Ti6AuIn (space group Pm-3), pressure: 1.5 GPa by r2SCAN+SOC -> atomic volume 16.9 Å³/atom